[TASK on r²SCAN geometries] Fd-3m Ge_(1−x)Ga_x with x = 0.781% (3.4×10²⁰ substitutional Ga atoms per cm³), neutral dopants arranged periodically, fixed undoped r2SCAN cell, without spin-orbit interaction, Ec evaluated at L (remark: not checked against measurements): energy of the Γ valley above the CBM (undoped) = -0.077 eV, Δ(EΓ − Ec) of the Γ conduction valley on doping = 0.005 eV, conduction valley offset ΔEΔ from the band edge at k/kX = 0.81 in the undoped crystal = 0.439 eV, change with doping in the height above the conduction band edge of the valley lying 0.81 of the way from Γ to X = -0.004 eV
[LAK on r²SCAN geometries] Fd-3m Ge_(1−x)Sn_x with x = 0.781% (3.4×10²⁰ substitutional Sn atoms per cm³), neutral dopants arranged periodically, fixed undoped r2SCAN cell, without spin-orbit interaction, Ec evaluated at L (remark: not checked against measurements): energy of the Γ valley above the CBM (undoped) = 0.032 eV, Δ(EΓ − Ec) of the Γ conduction valley on doping = 0.005 eV, conduction valley offset ΔEΔ from the band edge at k/kX = 0.81 in the undoped crystal = 0.300 eV, change with doping in the height above the conduction band edge of the valley lying 0.81 of the way from Γ to X = -0.007 eV
[DFT-r2SCAN] Fd-3m Ge_(1−x)B_x with x = 1.85% (8.1×10²⁰ substitutional B atoms per cm³), neutral dopants arranged periodically, fixed undoped r2SCAN cell, without spin-orbit interaction, Ec evaluated at L (remark: not checked against measurements): energy of the Γ valley above the CBM (undoped) = -0.062 eV, Δ(EΓ − Ec) of the Γ conduction valley on doping = -0.005 eV, conduction valley offset ΔEΔ from the band edge at k/kX = 0.81 in the undoped crystal = 0.346 eV, change with doping in the height above the conduction band edge of the valley lying 0.81 of the way from Γ to X = 0.007 eV
[TASK on r²SCAN geometries] Ge (Fd-3m) with B on 1.56% of the Ge sites (6.8×10²⁰ cm⁻³), periodic array of neutral dopants, at the undoped r2SCAN lattice, no spin-orbit coupling, conduction band edge taken at L (remark: not checked against measurements): energy of the Γ valley above the CBM (undoped) = -0.077 eV, Δ(EΓ − Ec) of the Γ conduction valley on doping = -0.004 eV, conduction valley offset ΔEΔ from the band edge at k/kX = 0.81 in the undoped crystal = 0.439 eV, change with doping in the height above the conduction band edge of the valley lying 0.81 of the way from Γ to X = 0.012 eV
[DFT-r2SCAN] Fd-3m Ge_(1−x)C_x with x = 0.781% (3.4×10²⁰ substitutional C atoms per cm³), neutral dopants arranged periodically, fixed undoped r2SCAN cell, without spin-orbit interaction, Ec evaluated at L (remark: not checked against measurements): energy of the Γ valley above the CBM (undoped) = -0.061 eV, Δ(EΓ − Ec) of the Γ conduction valley on doping = -0.082 eV, conduction valley offset ΔEΔ from the band edge at k/kX = 0.81 in the undoped crystal = 0.346 eV, change with doping in the height above the conduction band edge of the valley lying 0.81 of the way from Γ to X = 0.024 eV
[HSE06 on r²SCAN geometries] Sn-doped Ge (Fd-3m, 3.12 at.% substitutional Sn, 1.4×10²¹ cm⁻³), neutral dopants arranged periodically, fixed undoped r2SCAN cell, without spin-orbit interaction, Ec evaluated at L (remark: not checked against measurements): energy of the Γ valley above the CBM (undoped) = -0.047 eV, Δ(EΓ − Ec) of the Γ conduction valley on doping = 0.020 eV, conduction valley offset ΔEΔ from the band edge at k/kX = 0.81 in the undoped crystal = 0.323 eV, change with doping in the height above the conduction band edge of the valley lying 0.81 of the way from Γ to X = -0.038 eV